{"formula": "FeNi3", "sg": "No. 44", "xc": "r²SCAN", "bare conduction-electron plasma energy Ep [eV]": 6.51, "minimum Drude plasma frequency over polarization directions [eV]": 5.96, "−Re(ε)/Im(ε) at a wavelength of 633 nm": 0.36, "percentage of solar radiation absorbed by an opaque slab [%]": 32, "daylight transmission at 10 nm thickness [%]": 18, "hyperbolic bandwidth [eV]": 0.00}
{"formula": "Ru3AlGe2", "sg": "No. 123", "xc": "r²SCAN", "bare conduction-electron plasma energy Ep [eV]": 6.35, "minimum Drude plasma frequency over polarization directions [eV]": 5.64, "percentage of solar radiation absorbed by an opaque slab [%]": 44, "daylight transmission at 10 nm thickness [%]": 29, "mean ε2 over 800–2500 nm (interband only, no Drude term)": 5.9}
{"formula": "TaV5Pt2", "sg": "No. 115", "xc": "r²SCAN", "bare conduction-electron plasma energy Ep [eV]": 2.59, "minimum Drude plasma frequency over polarization directions [eV]": 2.12, "energy of the lowest plasmon mode [eV]": 14.18, "−Re(ε)/Im(ε) at a wavelength of 633 nm": 0.18, "percentage of solar radiation absorbed by an opaque slab [%]": 35, "daylight transmission at 10 nm thickness [%]": 13}
{"formula": "Mg2CuAg", "sg": "No. 123", "xc": "r²SCAN", "bare conduction-electron plasma energy Ep [eV]": 8.53, "energy of the lowest plasmon mode [eV]": 9.48, "−Re(ε)/Im(ε) at a wavelength of 633 nm": 0.79, "percentage of solar radiation absorbed by an opaque slab [%]": 18, "daylight transmission at 10 nm thickness [%]": 21, "hyperbolic bandwidth [eV]": 0.00}
{"formula": "Sr5Ga6", "sg": "No. 65", "xc": "r²SCAN", "bare conduction-electron plasma energy Ep [eV]": 2.54, "minimum Drude plasma frequency over polarization directions [eV]": 1.60, "energy of the lowest plasmon mode [eV]": 10.86, "−Re(ε)/Im(ε) at a wavelength of 633 nm": 0.07, "percentage of solar radiation absorbed by an opaque slab [%]": 53, "daylight transmission at 10 nm thickness [%]": 37}
{"formula": "Sr7Ge3N2", "sg": "No. 65", "xc": "r²SCAN", "bare conduction-electron plasma energy Ep [eV]": 1.66, "minimum Drude plasma frequency over polarization directions [eV]": 0.54, "energy of the lowest plasmon mode [eV]": 7.09, "percentage of solar radiation absorbed by an opaque slab [%]": 64, "daylight transmission at 10 nm thickness [%]": 40, "hyperbolic bandwidth [eV]": 0.16}
{"formula": "Y2Pt6B", "sg": "No. 166", "xc": "r²SCAN", "bare conduction-electron plasma energy Ep [eV]": 3.58, "minimum Drude plasma frequency over polarization directions [eV]": 3.16, "energy of the lowest plasmon mode [eV]": 12.91, "percentage of solar radiation absorbed by an opaque slab [%]": 44, "daylight transmission at 10 nm thickness [%]": 15, "hyperbolic bandwidth [eV]": 0.00}
{"formula": "La3Cu2Si3", "sg": "No. 63", "xc": "r²SCAN", "bare conduction-electron plasma energy Ep [eV]": 1.95, "minimum Drude plasma frequency over polarization directions [eV]": 1.41, "energy of the lowest plasmon mode [eV]": 13.47, "percentage of solar radiation absorbed by an opaque slab [%]": 50, "daylight transmission at 10 nm thickness [%]": 30, "hyperbolic bandwidth [eV]": 0.00}
{"formula": "Ca2NiCuGa", "sg": "No. 44", "xc": "r²SCAN", "bare conduction-electron plasma energy Ep [eV]": 4.41, "minimum Drude plasma frequency over polarization directions [eV]": 2.35, "energy of the lowest plasmon mode [eV]": 11.64, "−Re(ε)/Im(ε) at a wavelength of 633 nm": 0.33, "percentage of solar radiation absorbed by an opaque slab [%]": 37, "daylight transmission at 10 nm thickness [%]": 32}
{"formula": "SrPdAu4", "sg": "No. 216", "xc": "r²SCAN", "bare conduction-electron plasma energy Ep [eV]": 4.49, "energy of the lowest plasmon mode [eV]": 23.02, "onset of interband transitions [eV]": 0.61, "−Re(ε)/Im(ε) at a wavelength of 633 nm": 0.79, "percentage of solar radiation absorbed by an opaque slab [%]": 36, "daylight transmission at 10 nm thickness [%]": 36}
{"formula": "VWMo", "sg": "No. 107", "xc": "r²SCAN", "bare conduction-electron plasma energy Ep [eV]": 6.90, "minimum Drude plasma frequency over polarization directions [eV]": 6.64, "energy of the lowest plasmon mode [eV]": 10.82, "−Re(ε)/Im(ε) at a wavelength of 633 nm": 0.02, "percentage of solar radiation absorbed by an opaque slab [%]": 35, "daylight transmission at 10 nm thickness [%]": 17}
{"formula": "Y2Pd3Ga5", "sg": "No. 72", "xc": "r²SCAN", "bare conduction-electron plasma energy Ep [eV]": 2.92, "minimum Drude plasma frequency over polarization directions [eV]": 2.59, "energy of the lowest plasmon mode [eV]": 13.72, "−Re(ε)/Im(ε) at a wavelength of 633 nm": 0.29, "percentage of solar radiation absorbed by an opaque slab [%]": 42, "daylight transmission at 10 nm thickness [%]": 33}
{"formula": "ScNb6Sn6", "sg": "No. 191", "xc": "r²SCAN", "bare conduction-electron plasma energy Ep [eV]": 2.34, "minimum Drude plasma frequency over polarization directions [eV]": 2.23, "energy of the lowest plasmon mode [eV]": 15.70, "percentage of solar radiation absorbed by an opaque slab [%]": 44, "daylight transmission at 10 nm thickness [%]": 26, "hyperbolic bandwidth [eV]": 0.00}
{"formula": "CaCuSi3", "sg": "No. 107", "xc": "r²SCAN", "bare conduction-electron plasma energy Ep [eV]": 5.76, "minimum Drude plasma frequency over polarization directions [eV]": 2.65, "energy of the lowest plasmon mode [eV]": 15.90, "percentage of solar radiation absorbed by an opaque slab [%]": 41, "daylight transmission at 10 nm thickness [%]": 17, "hyperbolic bandwidth [eV]": 0.27}
{"formula": "Ir3PtCu2B3", "sg": "No. 38", "xc": "r²SCAN", "bare conduction-electron plasma energy Ep [eV]": 4.62, "minimum Drude plasma frequency over polarization directions [eV]": 3.68, "energy of the lowest plasmon mode [eV]": 23.86, "percentage of solar radiation absorbed by an opaque slab [%]": 44, "daylight transmission at 10 nm thickness [%]": 23, "hyperbolic bandwidth [eV]": 0.00}
{"formula": "La3AuN", "sg": "No. 127", "xc": "r2SCAN+rVV10", "bare conduction-electron plasma energy Ep [eV]": 3.62, "minimum Drude plasma frequency over polarization directions [eV]": 3.23, "energy of the lowest plasmon mode [eV]": 11.80, "−Re(ε)/Im(ε) at a wavelength of 633 nm": 0.30, "percentage of solar radiation absorbed by an opaque slab [%]": 44, "daylight transmission at 10 nm thickness [%]": 38}